Computed values

compound & case & method & bond angle θ(O-H-Hf) [degrees] & d(H···O) to the closest acceptor that O–H points towards [Å] & D···A distance (O–H···O, nearest acceptor faced by the bond) [Å] & O-H···O angle to the nearest acceptor that the O-H bond points toward [degrees] \\
\hline
monoclinic HfO2 & H_i–In_Hf, charge 0, C1 symmetry, atom: the defect's H, with 1 O and 1 Hf as neighbours & r²SCAN & 65 & 1.99 & 2.62 & 120 \\